We ran r2SCAN meta-GGA on Pd6AlTe (P4/mmm, No. 123) (in the unit cell of ScPd6Te) and found that its bulk modulus K is 129 GPa.
We ran SevenNet-l3i5 (machine-learned potential) on ZnCd6 (R-3, No. 148) and found that its bulk modulus K is 35 GPa.